Calculated properties

According to ωB97M-V/SMD//B3LYP-D4 with no outer waters, the aqueous conversion of [Zr(C6H12NO3)(OH)(H2O)] (distorted octahedral, singlet, ligand bound by 3 alcohol O and 1 amine N) to [Zr(C6H13NO3)(OH)2] (octahedral, singlet, ligand bound by 2 alcohol O, 1 alcohol OH and 1 amine N, protonated at coordinated alcohol O) (balanced by liquid water; ligand, in any protonation state: triethanolamine) (remark: not checked against measurements) has a ΔG° at 25 °C of -8.0 kJ/mol. At the DD-RSH-CAM level, a niobium atom occupying an arsenic lattice site in α-As$_2$Te$_3$ (4i site, CN = 6 (Te), mean d = 2.87 Å) (remark: spin-orbit coupling matters here, and is left out; less sure for a partly filled d or f shell; a charge may not be stable; this method missed its lab check) shows a (2+/+) CTL above the VBM of 0.19 eV and a (2+/+) CTL below the CBM of 0.41 eV. At the DD-r2SCAN level, a phosphorus monovacancy next to a carbon atom occupying a phosphorus lattice site in ZB InP (global-minimum configuration found for each charge state) shows an Ω$_{rel}$ for q = +2 with E$_F$ at the valence-band maximum of 2.6 Å^3, a relaxation volume in charge state +2 with the Fermi level at the conduction band minimum of 30.6 Å^3, a minimum dE_f/dε over defect orientations for biaxial tensile strain in the (001) plane, q = +2, E$_F$ at the VBM of -29 meV/%, a largest (most positive) strain derivative of the formation energy among defect orientations, (001) biaxial tension, charge state +2, Fermi level at the valence band maximum of -1 meV/%, a dE_f/dε for uniaxial stress ∥ [110] (ε > 0 in tension, q = +2, E$_F$ = E$_{VBM}$, min. over orientations) of -27 meV/% and a max. dE_f/dε over orientations (uniaxial stress ∥ [110], tensile ε > 0, q = +2, E$_F$ = E$_{VBM}$) of 0 meV/%. According to PBEsol on r2SCAN geometries, an Sn atom dissolved interstitially in amorphous Ta$_2$O$_5$ (net charge +2, Fermi energy at midgap, cell average over ground-state sites) (remark: not checked against measurements; a learned potential made the glass; the glass settled further in some cells) has a solution energy with respect to elemental bulk Sn of -1.17 eV and a solution energy with a gas-phase Sn atom as reference of -4.73 eV. According to LAK on r2SCAN+rVV10 geometries, Cl-doped 2H-WS$_2$ (P63/mmc) with 1% of S sites substituted (3.7×10²⁰ cm⁻³) (bulk layered, fixed cell of the undoped crystal (r2SCAN+rVV10), periodic neutral dopants, mirror-only m site, SOC excluded) (remark: not checked against measurements; another form is close in energy, and other methods may prefer it) has a CB group velocity divided by that of the pristine host, corrected for supercell folding and taken at the level one electron per impurity atom would reach of 0.96, a Bloch character of the unfolded conduction band at the filling level for one electron per dopant atom of 85 %, a Cl contribution to the conduction band at the energy reached by filling it with one electron per dopant of 1.4 % and a site-projected conduction-band weight (replaced atom, before doping, at the level reached with one electron per dopant) of 0.3 %. At the dielectric-dependent r2SCAN hybrid on r2SCAN geometries level, N_Si at the C core of the 90° Shockley partial dislocation in SiC (F$\bar{4}$3m) (Burgers vector 1/6⟨112⟩, line along ⟨110⟩, glide plane (111), core structure: glide set, with the double-period reconstruction, one defect per 12.3 Å of line) (remark: the same calculation in r2SCAN missed its lab check in Si) shows a defect–dislocation interaction energy at defect charge q = +1, with attraction counted as positive of 3.60 eV. At the r2SCAN+rVV10//rev-vdW-DF2 level, the reaction tmeda* → CH3N(CH3)CH2CH2* + N(CH3)2* on Al-terminated Ni2Al3(10-11) (tmeda: tetramethylethylenediamine) (remark: not checked against measurements) shows a reaction energy with each species adsorbed separately of -2.07 eV. According to r2SCAN molecular dynamics, one impact of a neutral 25 eV He atom on clean W(100) (normal impact, aim point at in-plane distances of 1.86 and 1.99 Å from two outermost-layer W atoms, sample at 0 K, depths referenced to the topmost host atom, negative outward) (remark: one trajectory, not a mean) has a projectile–nearest-atom separation at 0.4 fs of 3.50 Å, a projectile–nearest-atom separation at 2.3 fs of 2.97 Å, a projectile–nearest-atom separation at 4.1 fs of 2.50 Å, a projectile–nearest-atom separation at 6 fs of 2.12 Å, a projectile–nearest-atom separation at 8 fs of 1.89 Å and a projectile–nearest-atom separation at 10 fs of 1.52 Å. According to PBE0-D3(BJ) on r2SCAN+rVV10 geometries, the reaction Si-O + HBr → Si-Br + H-O of one molecule with one Si-O bond in amorphous HfSiO4 (lowest found in a search over such bonds) (remark: barely checked against measurements; a learned potential made the glass; probably about 0.2 eV too low, to judge by coupled cluster on molecules; the search is unsure in glasses with a metal; the molecule may have easier ways to react; the attacked bond doesn't fully break; a higher saddle may lie on the way) has a transition state energy E$_{TS}$ (referenced to the free gas and pristine glass) of 0.26 eV. According to rev-vdW-DF2, Rh(Me-amd)(CO)$_2$* → Rh(CH$_3$NC(CH$_3$)NCH$_2$)(CO)$_2$* + H* on Rh(111) with 10.2 O nm⁻² preadsorbed (1.57 nm² cell, Me-amd: N,N'-dimethylacetamidinate) (remark: this method missed its lab check on clean surfaces' barriers; any barrier to entering the layer is left out) has a transition-state energy referenced to the vapor-phase reactant of -1.00 eV. At the B3LYP-D4/C-PCM with no outer waters level, aqueous [RuI(H2O)5]⁺ (octahedral, singlet) shows a d(Ru–I) of 2.741 Å, a shortest Ru–OH2 bond length of 2.141 Å and a maximum Ru–O(water) bond length of 2.170 Å. According to r2SCAN ΔSCF on r2SCAN+rVV10 geometries, a Cl atom (in AlCl2; bonded to Al; Cl-Al 2.16 Å) of reacted AlCl3 (split into AlCl2 (on F and O) and Cl (on Zn)) on fluorinated wurtzite ZnO(10-10), with 11.9 F per nm² (coverage 0.75 per nm²) (remark: its lab check passed, but had no case like this; the surface is metastable, as it has a lower form; other products may be lower) has a Cl 2p3/2 core-level binding energy (CLBE, from the surface's pre-adsorption vacuum level, aligned to one measured peak) of 205.54 eV. According to optB86b-vdW on r2SCAN geometries, Li migration by the interstitial mechanism in NbB2 (P6/mmm) (remark: not checked against measurements) has a migration barrier within the (001) plane of 0.30 eV, an E$_m$ (3D) of 1.32 eV, a formation energy of the highest transition state for Li migration, referenced to bulk Li of 6.45 eV, an energy of the true interstitial relative to the lowest-energy configuration, in which it occupies a host site of 0.04 eV and a migration barrier for purely interstitial diffusion, without occupying a host lattice site of 0.28 eV. At the r2SCAN+rVV10 level, Sr/Ge co-doped zinc-blende AlN (12.5% Sr and 12.5% Ge, as fractions of cation sites) (0 GPa, Al$_{36}$Sr$_6$Ge$_6$N$_{48}$ quasirandom supercell, single configuration) (remark: not checked against measurements) shows an a-axis length of 4.512 Å. At the G0W0@ωB97X-D3(BJ)//ωB97X-D3(BJ) level, gaseous GeCl(OMe) (name: chloro(methoxo)germanium) shows an electron binding energy of occupied level 7, numbered downward from the highest with degenerate levels taken together of 17.6 eV. At the rev-vdW-DF2 level, the loss of one H atom from adsorbed (CH$_3$)$_3$CNH$_2$ to the Mo(110) surface, leaving CH$_3$C(CH$_2$)(CH$_3$)NH$_2$* and H*, at a chlorine precoverage of 8.0 atoms per nm² (A = 1.12 nm²) (remark: the barrier may be too high, as the path starts above the reactants' lowest state) shows a C-H bond length in the transition state (breaking bond) of 1.61 Å, a magnitude of the TS imaginary frequency with the slab atoms held fixed of 941 cm⁻¹, a net Bader charge on the adsorbate in the activated complex of -0.30 e and a zero-point energy correction to the forward activation energy of -0.14 eV. According to HSE06-D3(BJ)//r2SCAN+rVV10, the etch step (*Ge)(*GeH)GeF2 + HF(g) → (*GeH)GeF3 + *GeH (HF breaking the Ge-Ge back bond; once the site has reacted with 1 HF) on hydrogen-terminated germanium (110) with one Ge-H bond per top-layer atom (in-plane cell area of 1.36 nm²) (remark: not checked against measurements) has a reactant adsorption energy (negative if bound) of -0.36 eV and a reaction energy ΔE$_r$ (product relative to isolated reactants) of -0.44 eV. According to r2SCAN on HSE06 geometries, an indium atom occupying a hafnium lattice site next to an indium atom occupying a hafnium lattice site in m-HfO$_2$ (q = -1, S = 1/2, approximately C1 symmetry) (remark: this charge is never the stable one) has a total spin population on the Hf atoms of -0.02 electrons, a total spin population on the In atoms of -0.01 electrons and a total spin population on the O atoms of 1.03 electrons. According to HSE06 hybrid DFT, a zirconium atom occupying an aluminum lattice site next to a lanthanum atom occupying an aluminum lattice site in corundum (Al$_2$O$_3$) (q = -1, S = 1, approximate C1 symmetry) has a total spin population on the Al atoms of 0.06 electrons, a total spin population on the La atoms of 0.29 electrons, a total spin population on the O atoms of 0.54 electrons and a total spin population on the Zr atoms of 1.11 electrons. According to PBEsol ΔSCF on r2SCAN+rVV10 geometries, a C atom (in CH3AlCl; bonded to 3 H and Al) of reacted AlMe2Cl (split into CH3AlCl2 (with Cl from the slab, on Cl) and CH3 (on Si)) on chlorine-terminated (101) surface of α-cristobalite SiO$_2$ with 4.9 Cl atoms/nm² (adsorbed at a surface density of 0.61 × 10¹⁴ per cm²) (remark: its lab check passed, but had no case like this; other products may be lower) has a C 1s core-level binding energy (CLBE, from the surface's pre-adsorption vacuum level, aligned to one measured peak) of 289.16 eV. According to PBEsol on r2SCAN geometries, a primary knock-on antimony atom in Sb$_2$Te$_3$ (tetradymite structure, recoiling atom with 6 Te bonds, 140-atom supercell, 0 K, at the r2SCAN+rVV10 lattice, PKA moving along [-0.49 -0.51 1 -0.26], 24° from the nearest bond, trajectory line 1.3 Å from the Te atom 2.9 Å ahead, single trajectory, PKA energy 13.1 eV) (remark: not checked against measurements) has a total formation energy of the relaxed residual defects of 2.79 eV. According to r2SCAN meta-GGA, an In atom (bonded to 5 O at 2.04 to 2.30 Å) in amorphous ternary oxide containing indium and zinc in a mole ratio of 2 to 1 (quenched, defect-free, sample ID 3) (remark: such values missed their lab check, which had only other elements; a learned potential made the glass) has an indium-115 quadrupolar coupling C_Q of -187 MHz and an EFG asymmetry parameter η of 0.72. At the RPBE on rescaled r2SCAN geometries level, a free-standing 0.42 nm diameter [110] nanowire of TaN (Fm-3m) (4 atoms per repeat, as Ta2N2, 300 K, current along the wire) (remark: not checked against measurements; another spin state competes) shows a conductance in the ballistic limit (Fermi energy shifted by -0.2 eV) of 2.22 G₀, a conductance in the ballistic limit (Fermi energy shifted by -0.1 eV) of 1.68 G₀, a conductance in the ballistic limit (Fermi energy shifted by +0.1 eV) of 2.84 G₀ and a conductance in the ballistic limit (Fermi energy shifted by +0.2 eV) of 3.22 G₀. According to PBE0-D3(BJ)/SMD//B3LYP-D4 with 12 explicit outer waters, the ligand-exchange equilibrium [Zr(OH)$_2$(H$_2$O)$_6$]²⁺ + C$_6$H$_5$NO$_2$ ⇌ [Zr(C$_6$H$_4$NO$_2$)(OH)(H$_2$O)$_5$]²⁺ + 2 H$_2$O in water (ligand, in any protonation state: picolinate) (remark: not checked against measurements, and ωB97M-V/SMD's mean absolute error on binding constants is 2.5 log units) has a log_10 K (25 °C) of 5.9. According to RPBE//r2SCAN+rVV10, the reaction O-H* + Zr(NEtMe)4 → O-Zr(NEtMe)3* + HNEtMe (first ligand exchange) on amorphous InGaZnO4 with 6.9 OH per nm² (1.16 nm² cell) (remark: r2SCAN+rVV10 missed its lab check on barriers; no saddle was found; one patch of a glass that a learned potential made; the barrier from the intact adsorbed state is unknown; the path is probably at a poor site) has a maximum rise in energy from any state to a later one on the full reaction and desorption profile of 0.37 eV. At the rev-vdW-DF2 level, an ordered monolayer of the phosphonic acid C11H23O3P (R-PO(OH)2 → RPO3H* + H*, R = undec-10-enyl, H* on a surface anion) on bare AlN(10$\bar{1}$0) surface (remark: not checked against measurements; a small difference, which magnifies errors; at one density or more, protons moved, so the layer isn't quite the equation's product; at one density or more, the molecules pull a cation off the surface, and may etch it) shows a differential reaction energy per molecule from 3.24 to 4.32 molecules/nm² (negative = favorable) of -3.7 eV. At the r2SCAN on r2SCAN+rVV10 geometries level, a surface N atom (bonded to H and 3 Ti, and to Al of the adsorbate; donating an H bond to N; 0.2 Å above the adsorbate-free surface's top heavy atom) beside intact adsorbed AlMe3 on TiN(111), with a full layer of NH in the places of the next N (coverage 1.08 per nm²) (remark: an idealized termination) shows an initial-state Bader charge of N (no core hole) of -1.72 e and a q$_{Bader}$(N) with the core hole (hole charge included) of -1.48 e. At the r2SCAN+rVV10 level, Pca2₁ HfO$_2$ with 18.8% Pr on cation sites, compensated by vacancies on 4.69% of O sites (0 GPa, Hf$_{26}$Pr$_6$O$_{61}$ quasirandom supercell, single configuration) (remark: not checked against measurements; the polar phase is strongly distorted) shows a K$_{VRH}$ of 205 GPa and a Hill average of the shear modulus, μ$_H$ of 91 GPa. At the HSE06 on r2SCAN geometries level, an O atom (neighbours Ga at 1.87 Å (which has 3 O), Ga at 1.90 Å (5 O), Zn at 1.94 Å (3 O); 2.88 Å from the defect) at an O vacancy with one H 2.9 Å away (charge 0; as H on metal; the missing O was bonded to 3 Ga; the metals nearest to the vacant site are Ga at 1.7 Å, Ga at 1.8 Å, Ga at 2.2 Å, Ga at 3.4 Å and Ga at 3.4 Å) in amorphous ternary oxide containing gallium and zinc in a mole ratio of 5 to 1 (remark: a learned potential made the glass; this form is never the stable one in HSE06) shows a s-orbital spin population in the atom's PAW sphere of 0.008 electrons and a p spin population ρ$_p$ inside the atom's PAW sphere of 0.071 electrons. According to DD-PBE0 on HSE06 geometries, a silver atom occupying a silicon lattice site in β-Si$_3$N$_4$ (charge 0, spin 3/2, about Cs symmetry, nucleus: Si with 4 N at 1.67 to 1.75 Å, 3.61 Å from the atom with the most spin, mean of 2 alike) has a spin density integrated over the atom's Voronoi cell of 0.008 electrons. According to binary-encounter-Bethe (BEB) theory on G0W0 levels//ωB97X-D3(BJ), gaseous AlH3(OH2) (name: aquatrihydridoaluminium) (remark: not checked against measurements) has a Maxwell-averaged electron ionisation rate coefficient ⟨σv⟩ at T$_e$ = 2 eV of 2.5e-16 m³/s, a Maxwell-averaged electron ionisation rate coefficient ⟨σv⟩ at T$_e$ = 3 eV of 2e-15 m³/s, a Maxwell-averaged electron ionisation rate coefficient ⟨σv⟩ at T$_e$ = 5 eV of 1.2e-14 m³/s and a Maxwell-averaged electron ionisation rate coefficient ⟨σv⟩ at T$_e$ = 10 eV of 5.7e-14 m³/s. At the HISS level, a dangling bond of Ge3≡Ge• type near the Ge(001)/HfO$_2$ interface (0.7 Å into the Ge from interface 2, the lower (001) face of Ge against HfO2, total charge 0, reaction: Ge-H + H2O → Ge-OH + H2) (remark: one path at one site in one model; may include a change elsewhere in the stack; not checked against measurements) shows an activation barrier in the forward direction of 1.74 eV, a backward barrier of 1.74 eV and an energy of the final state relative to the initial state of -0.01 eV.